Calculated properties

crystal	space group	system	functional	remark	energy of substitution [eV]
Al<sub>10</sub>Nb<sub>3</sub>Ti<sub>3</sub>	Cmmm, no. 65	zirconium substituting for niobium (Zr<sub>Nb</sub>) (next to 12 Al), 1 of 6 replaced	PET-OMAD-S (machine-learned potential)	-	-0.56
Ti<sub>5</sub>Ge<sub>3</sub>	P6<sub>3</sub>/mcm, no. 193	manganese substituting for germanium (Mn<sub>Ge</sub>), 1 of 12 replaced	HSE06 hybrid DFT	-	4.17
MoSTe	P3m1	Se substituting for S (site 1 of 3), 1 in 12	MS-B86bl	doubtful: it includes the strain energy of another functional's geometry	0.09
double perovskite YBa<sub>2</sub>SbO<sub>6</sub>	-	tin substituting for antimony (Sn<sub>Sb</sub>), 1 of 4 replaced	rMS-RPBEl	doubtful: it includes the strain energy of another functional's geometry	1.89
rock-salt SnSe	Fm-3m	Y substituting for Sn, 1 in 16	rev-vdW-DF2	doubtful	-2.92
Sc<sub>3</sub>Te<sub>4</sub>	Cmmm, no. 65	vanadium substituting for scandium (site 1 of 2), 1 of 12 replaced	PET-OMat-S (machine-learned potential)	-	2.36
chalcopyrite SnZnAs<sub>2</sub>	-	copper substituting for zinc (Cu<sub>Zn</sub>), 1 of 8 replaced	HSE06 hybrid DFT	doubtful: it includes the strain energy of another functional's geometry	1.22
Sc<sub>5</sub>Si<sub>6</sub>	P2/m, no. 10	magnesium substituting for scandium (Mg<sub>Sc</sub>) (site 2 of 3), 1 of 20 replaced	DFT (PBEsol)	-	2.01
Y<sub>6</sub>P<sub>3</sub>TeSe<sub>2</sub>	P-1, no. 2	bromine substituting for selenium (Br<sub>Se</sub>), 1 of 6 replaced	DFT-LDA	doubtful: it includes the strain energy of another functional's geometry	0.69
Bi3Te2S	P-3m1	Br substituting for Te (6-fold site), 1 in 12	SevenNet-0+D3(BJ) (machine-learned potential)	-	-0.73
GaBAs<sub>2</sub>	P3m1, no. 156	cadmium substituting for gallium (Cd<sub>Ga</sub>), 1 of 9 replaced	r2SCAN meta-GGA	doubtful	1.20
CoMgGe	P4/nmm, no. 129	rhodium substituting for cobalt (Rh<sub>Co</sub>), 1 of 8 replaced	LAK	doubtful: it includes the strain energy of another functional's geometry	-1.20
AlAg<sub>3</sub>La	I4mm, no. 107	tin substituting for aluminum (Sn<sub>Al</sub>), 1 of 5 replaced	r2SCAN meta-GGA	-	-0.45
PtW	Amm2, no. 38	cobalt substituting for platinum (Co<sub>Pt</sub>) (next to 4 Pt and 8 W), 1 of 18 replaced	DFT-LDA	doubtful: it includes the strain energy of another functional's geometry	0.71
stannite Cu2ZnGeS4	I-42m	Ga substituting for Ge, 1 in 5	r2SCAN meta-GGA	-	-0.95
Ti3GaO	Cmcm	Nb substituting for Ti (site 2 of 2), 1 in 18	PET-MAD-S 1.6 (machine-learned potential)	-	0.76
Pt<sub>3</sub>Nb<sub>2</sub>	C2/m, no. 12	gold substituting for platinum (Au<sub>Pt</sub>) (next to 8 Nb and 4 Pt), 1 of 21 replaced	r2SCAN+rVV10	doubtful: it includes the strain energy of another functional's geometry	1.03
In<sub>2</sub>ZnBa<sub>4</sub>	I4/mmm, no. 139	aluminum substituting for indium (Al<sub>In</sub>), 1 of 8 replaced	DFT (PBEsol)	-	0.76
SnGe<sub>6</sub>	Imm2, no. 44	arsenic substituting for germanium (As<sub>Ge</sub>) (site 2 of 7), 1 of 24 replaced	DFT (PBEsol)	doubtful: it relaxed to a cell whose proportions differ from the given one's by over 8%	0.49
SrZnBiF	P4/nmm	S substituting for Bi, 1 in 8	HSE06 hybrid DFT	doubtful	-0.57
Nb<sub>3</sub>CN<sub>2</sub>	P-6m2, no. 187	fluorine substituting for nitrogen (F<sub>N</sub>) (site 2 of 3), 1 of 16 replaced	HSE06 hybrid DFT	doubtful: it includes the strain energy of another functional's geometry	0.11
BiLaO<sub>4</sub>	P2<sub>1</sub>/c, no. 14	sulfur substituting for oxygen (S<sub>O</sub>) (site 4 of 4), 1 of 16 replaced	DFT (PBEsol)	-	2.26
A15 V<sub>3</sub>Ge	Pm-3n, no. 223	arsenic substituting for vanadium (As<sub>V</sub>), 1 of 24 replaced	HSE06 hybrid DFT	-	-0.06
Mn<sub>3</sub>Cr<sub>3</sub>Te<sub>8</sub>	R-3m, no. 166	phosphorus substituting for tellurium (P<sub>Te</sub>) (next to 3 Cr and 1 Mn), 1 of 16 replaced	PET-OMat-S (machine-learned potential)	-	0.58